First-principles data

With ωB97M-V//r2SCAN+rVV10, we obtain for dichlorodimethylsilane adsorbed on amorphous SiO2 with 4.1 OH per 100 Å² of surface (slab cell with a surface area of 1.45 nm²) (remark: not checked against measurements; one patch of a glass that a learned potential made; the slab has a lower form) an E_ads of the molecule (negative = bound) of -0.82 eV.
With DFT (r2SCAN), we obtain for In on Ga's site at the threading mixed (a+c) dislocation in gallium nitride (space group P63mc) (b = 1/3⟨11-23⟩, line direction [0001], slip plane (1-100), lowest-energy core found, one defect every 10.4 Å along the line) (remark: this method missed its lab check in Si; may not be converged with the cell's size) a binding energy to the dislocation in charge state 0 (positive = attractive) of 1.13 eV.
With HSE06 ΔSCF on r2SCAN geometries, we obtain for Na substituting for Al (Na_{Al}) in wurtzite aluminum nitride (space group P63mc) (charge -2, atom: Al with 4 N at 1.80 to 1.92 Å, 3.1 Å from the defect) (remark: such values missed their lab check, which had only other elements) a ΔE_B(Al 2p) relative to the perfect crystal of -1.23 eV.
With r2SCAN+rVV10//rev-vdW-DF2, we obtain for the reaction Ti(CH3CH(CH2)O)(CH3CH(CH3)O)* → Ti(CH3CH(CH3)O)* + CH3CH(CH2)O* on Si/Ti-terminated C54-TiSi2(131) (axes a < b < c) (remark: the same calculation in rev-vdW-DF2 missed its lab check; the barrier may be too low, as DFT didn't follow the whole path) an E_a from the adsorbed reactant of 1.76 eV.
With DFT (LDA), we obtain for La-substituted Al0.83Sc0.17N in the zinc blende structure, with a La cation site fraction of 2.08% (relaxed lattice parameters and positions (zero stress), one Al39Sc8LaN48 SQS, no configurational averaging) (remark: not checked against measurements) an energy relative to the wurtzite phase of 72.1 meV per formula unit.
Calculations on CH3C(CH2)CH2(ads) on β-Mo2N(001) (Mo/N-term.) with RPBE//rev-vdW-DF2 (remark: the same calculation in rev-vdW-DF2 missed its lab check) yield a formation energy relative to CH4(g) and H2(g) of 3.58 eV.
With DFT (r2SCAN), we obtain for an O atom (bonded to 3 In and 1 Zn; 3.34 Å from the defect) at an O vacancy holding one H (charge +1; as H on metal; the missing O was bonded to 3 In and 1 Ga; nearest metals In at 2.2 Å, In at 2.3 Å, Zn at 2.8 Å, In at 2.8 Å and Ga at 3.3 Å) in a-InGaZnO (In:Ga:Zn = 4:1:1) (remark: such values missed their lab check; a learned potential made the glass; the sign means little, as η is near 1) a ¹⁷O C_Q of 1.83 MHz and an EFG asymmetry parameter η of 0.99.
Calculations on the etch step (*Si)SiH3 + HF(g) → *SiH + SiH3F(g) (HF breaking the last Si-Si back bond) on mono-H-terminated Si(111), one H per top-layer Si (A = 1.15 nm² per surface cell) with rev-vdW-DF2//r2SCAN+rVV10 (remark: not checked against measurements) yield an initial-state adsorption energy E_ads (negative values indicate binding) of -0.14 eV, an E_rxn, isolated reactants to isolated products of -0.88 eV, a ΔE_rxn (separated reactants → adsorbed products, before desorption) of -0.98 eV and a desorption energy (E_des) of the gas-phase product of 0.11 eV.
Calculations on gaseous (CH3)2CSH with ωB97M-V//ωB97X-D3(BJ) (remark: not checked against measurements) yield an EA_adiab of 0.57 eV.
With DLPNO-CCSD(T)/CBS//B3LYP-D4 plus ωB97M-V/SMD solvation with no outer waters and a literature proton hydration energy, we obtain for the acid ionization of [CdCl2(H2O)4] to [CdCl2(OH)(H2O)2]⁻ and H⁺ with loss of H2O in aqueous solution (remark: the same calculation in ωB97M-V/SMD missed its lab check; the method's mean absolute error on like measurements is 4.4 log units) an ionisation constant pKa at 25 °C of 11.0.
With HSE06 on r2SCAN geometries, we obtain for a Zn atom (bonded to 4 O; 3.76 Å from the defect) at an O vacancy (charge +2; the missing O was bonded to 3 In and 1 Ga; nearest metals In at 2.3 Å, In at 2.3 Å, Ga at 2.5 Å, In at 2.6 Å and In at 3.4 Å) in a-InGaZnO (In:Ga:Zn = 5:1:3) (remark: such values missed their lab check; a learned potential made the glass) a ⁶⁷Zn NMR quadrupolar coupling parameter C_Q of -27.0 MHz.
Calculations on bulk InP (F-43m) in which 1.56% of the indium sites are occupied by magnesium (impurity density 3.1×10²⁰ cm⁻³) (ordered neutral dopants, r2SCAN+rVV10 lattice parameters of the pristine host, spin-orbit coupling neglected) with DFT (r2SCAN) (remark: not checked against measurements) yield a Fermi velocity relative to that of the undoped band, corrected for supercell zone folding of 0.97, an unfolded spectral weight at the Fermi level of 98 %, a magnesium admixture in the band at the Fermi energy of 0.2 % and a percentage contribution of the replaced atom to the undoped band at the Fermi level of 0.4 %.
With rev-vdW-DF2, we obtain for Ru(C2H4)F4 adsorbed on Al-terminated RuAl(100) a d(Ru_ads–Al_surf), shortest of 2.83 Å, a d(F_ads–Al_surf), shortest of 1.77 Å, an adsorbate Ru–C bond length of 2.19 Å, a r(C–C) within the adsorbate of 1.39 Å and a largest Ru-F bond length inside the adsorbate of 2.13 Å.
With r2SCAN+rVV10, we obtain for wurtzite AlN alloyed with Ca and Ti at 12.5% and 12.5% of the cation sites, respectively (relaxed lattice parameters and positions (zero stress), one Al36Ca6Ti6N48 SQS, no configurational averaging) (remark: not checked against measurements) a lattice parameter a of 3.220 Å and a lattice constant c of 5.048 Å.
With LAK on r2SCAN geometries, we obtain for an O atom (bonded to 2 In, 1 Ga and 1 Zn; 3.39 Å from the defect) at an O vacancy (charge +2; the missing O was bonded to 2 In and 1 Ga; nearest metals Ga at 2.4 Å, In at 2.6 Å, Ga at 3.2 Å, In at 3.3 Å and Zn at 3.4 Å) in a-InGaZnO (In:Ga:Zn = 3:1:2) (remark: such values missed their lab check; a learned potential made the glass) a ¹⁷O C_Q of -1.49 MHz.
With r2SCAN ΔSCF on r2SCAN+rVV10 geometries, we obtain for a C atom (in C4H12NSi; bonded to 3 H and N; one of 2 alike) of the adsorbed product of the step SiMe2(NMe2)2 → SiMe2(NMe2)* + NMe2* on bare TiN(100) (coverage 0.86 per nm²) (remark: its lab check passed, but had no case like this; the product may have lower forms; the hole is probably overscreened in this small cell) a binding energy of the C 1s photoemission line (zero at the Fermi level, calibrated using one measured line) of 286.49 eV.
Calculations on an O atom (bonded to 1 In, 1 Ga and 2 Zn; 2.77 Å from the defect) at an O vacancy holding one H (charge +1; as H on metal; the missing O was bonded to 1 In, 1 Ga and 2 Zn; nearest metals Ga at 1.9 Å, Zn at 2.3 Å, Zn at 2.4 Å, In at 2.5 Å and Zn at 3.2 Å) in non-crystalline InGaZnO4 with DFT (r2SCAN) (remark: such values missed their lab check; a learned potential made the glass) yield a ¹⁷O C_Q of 1.62 MHz and an EFG asymmetry parameter η of 0.67.
Calculations on Cl at the Σ3 (111)[1-10] symmetric tilt grain boundary in bcc Mo (one solute atom per 0.69 nm²) with RPBE (remark: only its sign in r2SCAN was checked against measurements) yield a Rice-Wang embrittlement energy per solute atom, signed negative for embrittlers and positive for cohesion enhancers, solute not redistributed after cleavage of -3.97 eV.
With hybrid DFT (HSE06), we obtain for alpha-tungsten diphosphide (structure optimized with r2SCAN, axes chosen so that a > c > b) a mean Fermi velocity v_F of 4.85 ×10⁵ m/s.
Calculations on N on O's site in amorphous In-Ga-Zn oxide (In:Ga:Zn = 1:4:1) (at an O site originally bonded to Ga at 1.82 Å, Ga at 2.03 Å, Ga at 2.18 Å, In at 2.34 Å, Fermi level at the conduction band minimum, against ½N2 and ½O2) with HSE06 (relaxed in HSE06) (remark: a learned potential made the glass; not checked against measurements, and a related check on crystals missed; one site in one model) yield an E_f (q = +1) of 6.24 eV, an E_f (q = 0) of 4.79 eV and an E_f (q = -1) of 3.26 eV.
Calculations on Al-covered Ru(0001) surface (atomic Al adlayer) (lateral cell area: 1.02 nm²) with optB88-vdW//rev-vdW-DF2 (remark: not checked against measurements) yield an E_f per adsorbate at 1.0 nm⁻² (average, referenced to bulk Al) of -0.88 eV, an E_f per adsorbate at 9.8 nm⁻² (average, referenced to bulk Al) of -1.15 eV, an E_f per adsorbate at 11.8 nm⁻² (average, referenced to bulk Al) of -1.15 eV, an E_f per adsorbate at 13.8 nm⁻² (average, referenced to bulk Al) of -1.09 eV and an E_f per adsorbate at 15.7 nm⁻² (average, referenced to bulk Al) of -0.98 eV.
Calculations on SiGe (F-43m) with N on 3.7% of the Ge sites (8.7×10²⁰ cm⁻³) (ordered alloy, periodic array of neutral dopants, at the undoped r2SCAN lattice, site symmetry 3m, no spin-orbit coupling) with HSE06 on r2SCAN geometries (remark: not checked against measurements) yield a calculated E_g (undoped host) of 1.100 eV.
Calculations on Ga-doped Si3Ge (P-4m2, 1.5×10²¹ cm⁻³, 4.17% of Si sites substituted) (ordered alloy, periodic array of neutral dopants, site beside 2 Si and 2 Ge, at the undoped r2SCAN lattice, site symmetry mm2) with DFT (r2SCAN) (remark: the same calculation in HSE06 missed its lab check; another form is close in energy, and other methods may prefer it) yield a spin-orbit correction to the optical mass of the rigid-band host at equal hole concentration of 2 %.
With RPBE//r2SCAN+rVV10, we obtain for the reaction O(surface) + Br2(g) → 2 Br(surface) + 1/2 O2(g) on α-Al2O3(0001) (initially bare) after replacement of 2.9 O/nm² with 2 Br per O (A = 1.37 nm² per surface cell) (remark: not checked against measurements; a rebuilt layer, which a real surface needn't reach) a mean reaction energy between zero coverage and this coverage of -0.13 eV.
Calculations on the band of the skeletal bend at Hf bonded to F and six O (mixed with the Hf-O stretch of OH bonded to two Hf; skeletal bend at OH bonded to two Hf; the 4th highest in wavenumber of 4 such; one mode per cell) at the reacting site after the step O-H* + WF6 → O-WF5* + HF on hydroxylated m-HfO2(-111) (2.3 terminal OH and 2.3 μ-OH per nm²) (A_cell = 1.3 nm²) with r2SCAN+rVV10 (remark: such values missed their lab check in r2SCAN+rVV10; the product may have lower forms; less sure, as it couples to atoms that were held) yield a band position (harmonic approximation) of 440 cm-1 and a harmonic frequency of the deuterated isotopologue (D replacing H) of 433 cm-1.
Calculations on missing O atom near the interface of amorphous SiO2 with amorphous InGaZnO4 (z = 3.0 Å into a-SiO2 (z = 0 at interface 2), bonding neighbors: 2 Si) with TASK (remark: one site in one model; not converged with the cell's size; the same calculation in HSE06 missed its lab check) yield a U_eff (q = +1) of -3.12 eV.
With harmonic transition-state theory on rev-vdW-DF2, we obtain for CHOH* decomposition to CH* + OH* on an Ni-terminated δ-Ni2Si(100) slab with axes labelled so that b < a < c (remark: this method missed its lab check on barriers) a log10(k_f/s⁻¹) at 200 °C of 3.6, a log10(k_f/s⁻¹) at 300 °C of 5.3, a log10(k_f/s⁻¹) at 400 °C of 6.4 and a log10(k_rev/s⁻¹) at 300 °C, per site at unit coverages of -0.9.
With r2SCAN+rVV10, we obtain for GaEt3 adsorbed on Si0.5Ge0.5(100)-(2×1), with one H on each dimer atom (coverage 0.82 per nm², intact) (remark: one random arrangement of the alloy) a Bader charge on the adsorbate (net, positive for electron loss) of -0.06 e and a vacuum level shift ΔE_vac due to adsorption of 0.10 eV.
With DFT (r2SCAN), we obtain for adsorbed atomic Hf on Al-terminated Al3Hf(101) (D0_22 structure) (lowest-energy termination, no surface reconstruction) (remark: not checked against measurements; its lowest form is Hf on Al's site plus Al adatom; a lower path may exist; may include the magnetism of the slab's underside; uses lower magnetic states in which it wasn't relaxed) a ν_0 across [010] from the Vineyard formula of 3.1 THz and an absolute value of the imaginary vibrational frequency at the transition state, across [010] of 1.9 THz.
Calculations on dissociation of adsorbed SiCl3OH into SiCl2OH* and Cl* on Si-terminated t-MoSi2(112) (tetragonal) with rev-vdW-DF2 yield a Si-Cl separation at the saddle point for the dissociating bond of 2.12 Å, an imaginary frequency of the transition state (magnitude, rigid slab) of 101 cm-1, a net charge on the adsorbate at the saddle point (Bader partitioning) of -0.48 e and a ZPVE correction to the forward barrier height of -0.02 eV.
Calculations on a single gas-phase pair of neutral Ne and Os atoms (ΔE = E_pair − ΣE_atom, lowest electronic state identified) with scalar-relativistic r2SCAN (remark: not checked against measurements; lacks spin-orbit coupling, which matters here) yield a V(r = 0.9 Å) of 128.3 eV, a V(r = 1 Å) of 81.18 eV, a V(r = 1.1 Å) of 51.36 eV, a V(r = 1.2 Å) of 32.49 eV, a V(r = 1.3 Å) of 20.71 eV and a V(r = 1.4 Å) of 13.46 eV.
Calculations on the reaction C6H5S* + H* → PhSH at a full inhibitor layer of benzenethiol (bound by PhSH + NH2* → C6H5S* + NH3; 3.4 per nm²) on amorphous Si3N4 surface with 4.3 NH2 nm⁻² and 4.3 NH nm⁻² (slab cell with a surface area of 1.16 nm²) with transition-state theory on HSE06-D3(BJ)//r2SCAN+rVV10 (remark: r2SCAN+rVV10 missed its lab check on layers' densities and losses; from a constrained structure, not a true saddle; its edge-sharing tetrahedra may be unusually reactive; one patch of a glass that a learned potential made; the loss may only thin the layer; the slab has a lower form; with estimated vibrations) yield a log10 of the site-normalised net rate (s⁻¹) at 150 °C, parallel reactions not considered of -28.1, a log10 of the site-normalised net rate (s⁻¹) at 250 °C, parallel reactions not considered of -19.2, a log10 of the site-normalised net rate (s⁻¹) at 350 °C, parallel reactions not considered of -13.1 and a log10 of the site-normalised net rate (s⁻¹) at 450 °C, parallel reactions not considered of -8.8.